Simulation summary

| Formula | Symmetry | System | Method | Remark | Result |
|---|---|---|---|---|---|
| Ga-doped tetragonal (P42/nmc) ZrO2 with Ga on 6.25% of cation sites and compensating vacancies on 1.56% of O sites | - | clamped to the polar phase's (001) plane at 0% biaxial strain, in its own lowest orientation, one quasi-random Zr30Ga2O63 cell | HSE06 on r2SCAN+rVV10 geometries | not checked against measurements | calculated energy band gap (counting any defect levels) 5.4 eV |
| wurtzite GaN | P6_3mc, no. 186 | fluorine interstitial defect (F_i), net spin 1 μB at charge 0 and 0 μB at charge -1 | r²SCAN | one charge is never the lowest (negative U); such barriers missed their lab check, and real ones can be far lower | classical activation energy for electron capture at charge 0, from the CC diagram 0.04 eV |